DFT-r2SCAN gives KNaNbF6 (C2/c) a V/N of 17 A^3/atom. DFT-r2SCAN gives Ba₂CuAu₃Al₄ (P4̄m2) a V/N of 22 A^3/atom. DFT-r2SCAN predicts that Ti₃VCo₄ (P4/mmm) has a V/N of 13 A^3/atom. DFT-r2SCAN gives Pd₆AlGe (P4/mmm) a V/N of 15 A^3/atom. DFT-r2SCAN predicts that La₄PdPt (P4/mcc) has a V/N of 29 A^3/atom. r2SCAN+rVV10 gives Ba₄SI₄ (C2/m) a V/N of 42 A^3/atom. DFT-r2SCAN predicts that SrCu₂AlSe₄ (I4̄2m) has a V/N of 23 A^3/atom. r2SCAN+U+rVV10 predicts that CsTlWCl₆ (P312) has a V/N of 36 A^3/atom.